Computed values

PET-OMat-S (machine-learned potential) predicts that Nb2TaVC2 (Cm) has a formation energy from the elements of -0.50 eV/atom.
DFT (r2SCAN) gives ordered Sc$_{0.25}$In$_{0.25}$Al$_{0.5}$N (R-3m) (under biaxial strain of -2.4% in the (0001) plane) an E$_{strain}$ of 22.20 meV/atom and a mean in-plane stress σ$_∥$ (positive = tensile) of -14.93 GPa.
DFT (PBEsol) predicts that ordered RbNa$_{0.5}$Li$_{0.5}$Se (P-4m2) has an elastic tensor component C$_{13}$ of 16.56 GPa, an elastic tensor component C$_{33}$ of 33.86 GPa, an elastic tensor component C$_{44}$ of 10.11 GPa, a VRH Poisson's ratio of 0.278, a v$_L$ (polycrystal) of 3.307 km s⁻¹ and a transverse acoustic velocity v$_T$ in polycrystalline form of 1.835 km s⁻¹.
GW (G₀W₀@r2SCAN) gives AlGe$_2$Sb (I-42d) a theoretical E$_{gap}$ of 0.86 eV.